Simulation summary

## pristine GaAs(110), recoil ejection of Ga from the surface, Ga bonded to 3 As atoms of the slab and 0.66 Å lower than the highest atom, initial velocity along the outward normal, 1.35 nm² supercell, T = 0 K
r2SCAN molecular dynamics results
remark: not checked against measurements; from the kinematics of one elastic head-on hit from behind, so not a sputtering threshold
He ion energy at which the maximum energy transfer equals the threshold recoil energy: 30.5 eV
Ne ion energy at which the maximum energy transfer equals the threshold recoil energy: 9.00 eV
Ar ion energy at which the maximum energy transfer equals the threshold recoil energy: 6.77 eV
Kr ion energy at which the maximum energy transfer equals the threshold recoil energy: 6.32 eV
Xe ion energy at which the maximum energy transfer equals the threshold recoil energy: 6.92 eV
threshold incident electron energy Eth for knock-on ejection: 171 keV

## bare diamond(100), with symmetric dimers (2×1), recoil ejection of C from the surface, kick along the outward normal to the C atom, which has 3 C-C bonds to the surface and is outermost, 1.01 nm² cell at 0 K
r2SCAN molecular dynamics results
remark: this method missed its lab check on differences between elements' cohesive energies; from the kinematics of one elastic head-on hit from behind, so not a sputtering threshold
He ion energy at which the maximum energy transfer equals the threshold recoil energy: 16.9 eV
Ne ion energy at which the maximum energy transfer equals the threshold recoil energy: 13.5 eV
Ar ion energy at which the maximum energy transfer equals the threshold recoil energy: 17.8 eV
Kr ion energy at which the maximum energy transfer equals the threshold recoil energy: 28.9 eV
Xe ion energy at which the maximum energy transfer equals the threshold recoil energy: 41.2 eV
threshold incident electron energy Eth for knock-on ejection: 65.2 keV